compound & theory & result \\
\hline
O/Pt(1 ML)/Ru(0001) (1000 L O₂ dosed at 400 K) & kinetic Monte Carlo on r2SCAN (VASP) & oxygen coverage 0.00 ML \\
Σ = 3 (112) boundary in tungsten with carbon occupying interstice 1 (2-fold cell) & r2SCAN (VASP, on a learned potential's structure, cutoff ev: 450, mesh ang: 32, semicore: True) & segregation energy per defect -1.74 eV \\
phosphorus diffusing via Si⁰–Si³⁺–O at the SiO₂/Si(001) interface (model A, entry 2, Si–Si bond length 2.33 Å, Si–O–Si bond angle 124°) & HSE06 (VASP, on relaxed structures, arrangements: 3) & formation energy relative to the atom in crystalline Si 1.63 eV \\
Ru (314̄0) grain boundary (structure 2) with substitutional C at the loose site & r2SCAN (our DFT code, on a learned potential's structure, cutoff ev: 600) & specific resistance 1.009 fΩ m² \\
boron moving along the Si(0)–Si(II)–O route at the model A (001) Si–SiO₂ interface (entry 40, 2.36 Å Si–Si bond, 144° Si–O–Si angle, total charge +1) & HSE06 (CP2K, on relaxed structures, mesh: 1) & formation energy relative to the atom in crystalline Si and a host with the same charge 1.16 eV \\
Bi atom diffusing along Si(0)–Si(II)–O at the model B (001) Si–SiO₂ interface (entry 64, 2.35 Å Si–Si bond, 160° Si–O–Si angle) & HSE06 (CP2K, on relaxed structures) & formation energy relative to the atom in crystalline Si 3.71 eV \\
substitutional C on Si site 3 (3 Co and 2 Si neighbors) in layer 1 of the a-Co₀.₅₀Si₀.₅₀/Si interface (sample 4) & r²SCAN & volume added by the dopant -13.8 Å³; energy left once the dopant is taken out -0.021 eV; volume change left once the dopant is taken out, in size 0.65 Å³ \\
substitutional In on Si site 1 (3 Ti and 3 Si neighbors) in layer 1 of the a-Ti₀.₅₀Si₀.₅₀/Si interface (sample 11) & r2SCAN (VASP, unrelaxed) & segregation energy from the bulk -1.47 eV; shift of the electron barrier 0.022 eV \\
chemisorbed oxygen on Ir/Pt(111) capped with one monolayer of Pt (+2.5% strain) & RPA (GPAW, free layers: 2, layers: 4) & O adsorption energy at 1/4 ML -1.08 eV; O adsorption energy from 1/4 to 1/2 ML -0.82 eV \\
O/Pt(111) after exposure to 1 L of O₂ at 450 K & kinetic Monte Carlo on r2SCAN (VASP) & oxygen coverage 0.01 ML \\
O₂ interacting with the Mo(110) slab carrying 1/4 ML of chemisorbed oxygen & the mean of r2SCAN and BEEF-vdW & O2 dissociation barrier 0.00 eV; O2 dissociative adsorption energy -7.53 eV; work function before O2 arrives 4.76 eV \\
S-doped Mo Σ5(310) GB (loose-site substitution, 3× cell) & PET-MAD (a learned potential, grain ang: 16, relaxed ang: 11) & segregation energy per defect -1.34 eV; boundary energy 1.18 J/m²; excess volume 0.490 Å \\
Te migration at the Si(001)/SiO₂ interface along O-Si⁴⁺-AlH (AlH replacing O, model B, site 30, Si-O-Si angles 153° and 157°) & PET-MAD (a learned potential) & energy change in the hop -2.24 eV; migration barrier 0.16 eV \\
P for Ge in the film (site 11, with 6 Ti and 2 Si as neighbours) at a contact of amorphous Ti0.50(Si,Ge)0.50 on Si0.5Ge0.5, sample 10 & HSE06 (VASP, unrelaxed, k points: 2) & segregation energy from the bulk -1.45 eV; shift of the electron barrier -0.004 eV \\
As substituting for Si in plane 4 (site 6, 4 Si neighbors) at the a-Ti₀.₅₀Si₀.₅₀/Si interface, wide sample 6 & r²SCAN & volume added by the dopant 1.19 Å³; energy left once the dopant is taken out 0.00082 eV; volume change left once the dopant is taken out, in size 0.22 Å³ \\
Si hopping along Si¹⁺-O-Si⁴⁺ at a Si(111)/SiO2 interface, model A (across 17: Si-O-Si 139°) & r2SCAN (VASP, relaxed, arrangements: 3, force limit: 0.015) & formation energy relative to the atom in crystalline Si 3.41 eV \\